Computed values

- monoclinic Rb5SnP3 (rubidium tin phosphide) (P2_1/c): r2SCAN+rVV10 compression modulus 20 GPa
- 3R-MoS2 (R3m): HSE06+D3 calculated smallest direct gap 2.35 eV, calculated band gap with SOC 1.21 eV, mass density 5.34 g/cm³, energy above the lowest-energy combination of other phases -259 meV per atom; vs experimental value: density 5.0098 g/cm³ (3R, single crystal)
- triclinic RuMo2Te4 (ruthenium molybdenum telluride) (P-1): HSE06 calculated energy band gap 0.39 eV
- triclinic Zn5Be4Fe3Si6O24 (P1): r2SCAN+U mass density 3.83 g/cm³, energy above the lowest-energy combination of other phases 22 meV per atom
- C54 titanium disilicide (Fddd), spin-orbit: if heavy: r2SCAN ρph(300 K) along the best-conducting direction (r2SCAN, SOC-corrected where applicable) 10.33 μΩ cm, maximum-to-minimum directional resistivity ratio from r2SCAN with any spin-orbit coupling correction 1.13, electrical resistivity due to phonon scattering at 77 K in the Ziman approximation, using r2SCAN with any correction for spin-orbit interaction 0.73 μΩ cm, phonon-limited TCR at 300 K (r2SCAN, including any SOC correction) 0.424 % per K, r2SCAN Drude scattering time τ of electrons at 300 K, including any SOC correction 15.5 fs, r2SCAN plasma energy including any spin-orbit correction 5.32 eV
- orthorhombic dimolybdenum pentoxide (Pmmn): r2SCAN+U shear modulus G 46 GPa, elastic modulus 122 GPa
- rhombohedral CsBa2Pd2Si15 (cesium barium palladium silicide) (R3): r2SCAN formation enthalpy -0.22 eV per atom
- monoclinic SrPbLuTaO6 (P2_1): r2SCAN average volume per atom 14.1 Å³ per atom